Zr at the (10-12)[1-210] symmetric tilt grain boundary of hcp Ru, replacing ruthenium 2.9 Å from the grain-boundary plane, one solute atom for every 0.69 nm² by r2SCAN (remark: this method missed its lab check) → E_seg relative to a substitutional site in bulk Ru (negative if bound) -0.18 eV